Computed values

We ran r2SCAN meta-GGA on Ga<sub>3</sub>InN<sub>4</sub> [Pmn2<sub>1</sub>, #31] and found that its formation enthalpy is -0.5 eV/atom.
We ran VASP (r²SCAN) on zinc-doped InP with a dopant concentration of 1×10¹³ cm⁻³ under an applied strain of +0.6% (remark: the next with an even envelope) and found that its energy gap to the next level is 27.8 meV.